{"formula": "reaction Mo((CH3)3CN)2* → Mo(CH3C(CH2)(CH3)N)((CH3)3CN)* + H* on Mo(111)", "xc": "r²SCAN+rVV10//rev-vdW-DF2", "remark": "the same calculation in rev-vdW-DF2 missed its lab check", "activation barrier relative to the adsorbed reactant [eV]": 0.83}
{"formula": "dissociation of adsorbed CH3CH(CH3)CH(CH3)CH3 into adsorbed CH3CH(CH3)C(CH3)CH3 and H on Ru(10-11)", "xc": "r²SCAN+rVV10//rev-vdW-DF2", "remark": "the same calculation in rev-vdW-DF2 missed its lab check", "activation barrier relative to the adsorbed reactant [eV]": 0.76, "transition-state energy referenced to the vapour-phase reactant [eV]": -0.20}
{"formula": "reaction Rh(CH2CHCHCH2)(Cp)* → Rh(CH2CHCCH2)(Cp)* + H* on Rh(211)", "xc": "RPBE//rev-vdW-DF2", "activation barrier relative to the adsorbed reactant [eV]": 1.17, "transition-state energy referenced to the vapour-phase reactant [eV]": -0.08}
{"formula": "SiFCH3* → SiCH3* + F* on the Si-terminated (10-11) surface of hexagonal MoSi2", "xc": "rev-vdW-DF2", "remark": "this method missed its lab check", "activation barrier relative to the adsorbed reactant [eV]": 0.36}
{"formula": "the reaction SiF2CH3* → CH3* + SiF2* on Si-terminated Mo3Si(110)", "xc": "rev-vdW-DF2", "remark": "this method missed its lab check", "activation barrier relative to the adsorbed reactant [eV]": 0.70}